Simulation summary

compound & symmetry & case & theory & remark & result \\
\hline
beta-gallium(III) oxide & C2/m & point defect Zn_Ga, Wyckoff position 4i, 4-fold coordinated by O, average bond length 1.85 Å & r²SCAN & - & shortest Zn–O separation, defect charge 0 1.88 Å; off-center displacement of Zn (charge state 0) 0.10 Å; shortest Zn–O separation, defect charge -1 1.91 Å; off-center displacement of Zn (charge state -1) 0.02 Å \\
Si–Ge bond cleavage in SiH(GeH3)(OH)-GeH3 (a cluster model of SiGe) by HF in aqueous solution & - & 1 M etchant, 3 more waters treated explicitly, associative channel & r2SCAN-D4/SMD//B3LYP-D4 & this method missed its lab check & Gibbs free energy of the reactant complex relative to the separated reactants at 25 °C 12.7 kJ/mol; Gibbs activation energy ΔG‡ of TS1 measured from the separate reactants (2 H transfers with formation of the Si-F bond, 25 °C) 50.1 kJ/mol; Gibbs free energy of the first intermediate (adduct) relative to the separated reactants at 25 °C 47.5 kJ/mol; free energy of the second transition state (Si–Ge bond breaking) relative to the isolated reactants at 25 °C 66.6 kJ/mol; G(INT2) − G(separated reactants) at 25 °C (bond broken, new group on the center) 49.3 kJ/mol; Gibbs free energy of the product complex relative to the separated reactants at 25 °C -74.1 kJ/mol \\
GaCl(OH)2⁺ → Cl⁺ + Ga(OH)2 in the gas phase & - & - & ωB97M-V//ωB97X-D3(BJ) & not checked against measurements & dissociation energy D_0 6.22 eV \\
the gas-phase dissociative ionization e⁻ + PtOF2 → PtF2 + O⁺ + 2 e⁻ & - & - & r2SCAN-D4//ωB97X-D3(BJ) & not checked against measurements & thermodynamic threshold (T = 0 K) 16.57 eV \\
CH2C(O)CHC(CH)O adsorbed on Rh(111) precovered with 4.0 N per nm² & - & 1.01 nm² cell & r2SCAN+rVV10//rev-vdW-DF2 & the same calculation in rev-vdW-DF2 missed its lab check on clean surfaces; the slab's lower magnetic state isn't used & formation energy E_f with respect to gaseous CH4, H2O and H2 6.52 eV; E_ads − E_ads(clean surface), positive if weaker 0.49 eV \\
Na+Sc co-substituted rocksalt ZnO (cation-site fractions: 4.17% Na, 4.17% Sc) & - & no applied stress, one SQS realization with cell contents Zn44Na2Sc2O48 & r2SCAN+rVV10 & - & volume per cation 19.49 Å^3 \\
cubic palladium & Fm-3m & N bound to a monovacancy & RPBE on rescaled r2SCAN geometries & not checked against measurements; run without spin, though r2SCAN would give the crystal moments & common logarithm of the vacancy content per matrix atom that puts half of the N in N–vacancy complexes at 100 °C -5.1; common logarithm of the vacancy content per matrix atom that puts half of the N in N–vacancy complexes at 400 °C -3.0; common logarithm of the vacancy content per matrix atom that puts half of the N in N–vacancy complexes at 800 °C -2.0 \\
tungsten disilicide & - & step running along the [1-10] direction on the (110) facet, C11b structure, unreconstructed, one layer high, from the vicinal (3 3 -2) surface with terraces 11.7 Å wide, lowest-energy edge termination in PBEsol at midway chemical potentials, whose least coordinated atom is Si with 5 neighbours, with 1 more Si atom per period than the crystal and its terraces would have & LDA on rescaled PBEsol geometries & the same calculation in r2SCAN+rVV10 missed its lab check; not converged with the slab's thickness or the k-mesh; the unreconstructed terrace may be unstable against steps & ledge energy per edge period with μ at the mean of its pure-element bounds -94 meV; step formation energy β per unit length (chemical potentials halfway between the elemental limits) -20.7 meV/Å; tungsten-rich step-edge formation energy per repeat (μ_W at its pure-element value) 230 meV; silicon-rich step-edge formation energy per repeat (μ_Si at its pure-element value) -418 meV \\
monoclinic (P21/c) ZrO2 with In on 6.25% of the cation sites and Ta on 6.25% of the cation sites & - & stress-free, one quasi-random Zr28In2Ta2O64 cell & r2SCAN+rVV10 & - & lattice angle β 99.0 degrees; volume per cation 34.89 Å^3 \\
the gas-phase dissociative electron attachment e⁻ + InCl(NMe2)2 → In(NMe2)2⁻ + Cl & - & - & B2GP-PLYP-D3(BJ)//ωB97X-D3(BJ) & not checked against measurements & thermodynamic threshold (T = 0 K) 1.98 eV \\
ligand redistribution InF3(g) + BH3(g) → InHF2(g) + BH2F(g) & - & - & transition-state theory with Eckart tunneling on ωB97M-V//ωB97X-D3(BJ) & not checked against measurements; in ωB97M-V at 300 °C it's limited by collisions, so only an upper bound; overstated, as the saddle lies below the reactants & common logarithm of the high-pressure limiting rate coefficient in cm³ molecule⁻¹ s⁻¹ at 100 °C -9.2; common logarithm of the high-pressure limiting rate coefficient in cm³ molecule⁻¹ s⁻¹ at 200 °C -9.2; common logarithm of the high-pressure limiting rate coefficient in cm³ molecule⁻¹ s⁻¹ at 300 °C -9.1; common logarithm of the high-pressure limiting rate coefficient in cm³ molecule⁻¹ s⁻¹ at 400 °C -9.1 \\
aluminum nitride & - & B_Al-V_Al associate, lowest formation energy configuration for each q & DD-r2SCAN & not checked against measurements & defect relaxation volume in charge state -3 at EF = E_VBM -3.0 Å^3; relaxation volume (charge state -3, electron reservoir at the CBM) -24.0 Å^3; dE_f/dε_∥ ((001) biaxial strain, tension positive, charge state -3, EF = E_VBM) -360 meV/%; strain sensitivity of the defect formation energy under [100] uniaxial tensile stress, signed minimum over orientations (q = -3, Fermi level at VBM) -169 meV/%; formation energy change per unit tensile strain under [100] uniaxial stress, highest value over orientations, q = -3, EF at the valence band maximum -100 meV/% \\
InGaZnO4 (amorphous) & - & In atom (neighbours O at 2.08, 2.19, 2.21, 2.22 and 2.42 Å; nearest metal Zn at 2.95 Å; 2.14 Å from the defect) with the most spin in its sphere at an O vacancy (charge +1; the missing O was bonded to 1 In and 3 Zn; nearest metals Zn at 1.9 Å, Zn at 2.1 Å, In at 2.1 Å, Zn at 2.5 Å and Ga at 3.3 Å) & HSE06 on r2SCAN geometries & not checked against measurements; a learned potential made the glass; it may ionize in a larger cell; this method's Ga and In couplings were 30 to 70% too small in two measured radicals; the isotropic part lacks core polarization; this form is never the stable one in HSE06 & ¹¹⁵In Fermi contact hyperfine coupling 2515 MHz; ¹¹⁵In A-tensor principal value (smallest by absolute value) 2464 MHz; principal value of A(¹¹⁵In) with the second-largest magnitude 2466 MHz; largest-magnitude principal value of the ¹¹⁵In hyperfine tensor 2616 MHz \\
the gas-phase dissociation ScOBr⁻ → ScBr⁻ + O & - & - & ωB97M-V//ωB97X-D3(BJ) & not checked against measurements & dissociation energy D_0 7.08 eV \\
Co(0001) with a single adatom & - & reaction Co* + 3 PF3(g) → Co(PF3)3(g) at the added Co atom (originally bonded to 3 Co), surface area of 1.31 nm² per cell & rev-vdW-DF2//r2SCAN+rVV10 & not checked against measurements & overall ΔE per removed atom -0.47 eV \\
amorphous In-Ga-Zn oxide (In:Ga:Zn = 1:1:2) & - & O atom (neighbours Ga at 1.89 Å (which has 3 O), Zn at 1.98 Å (4 O), Zn at 2.07 Å (4 O), In at 2.27 Å (6 O); 2.43 Å from the defect) at an O vacancy (charge 0; the missing O was bonded to 2 Ga and 1 Zn; nearest metals Ga at 1.4 Å, Ga at 1.4 Å, Zn at 2.1 Å, In at 3.1 Å and Zn at 3.2 Å) & r2SCAN with half a core hole & such values missed their lab check; a learned potential made the glass & O K-edge XAS onset shift vs. the same atom in the defect-free structure 0.40 eV; O K-edge absorption centroid shift relative to the same atom without the defect -0.40 eV \\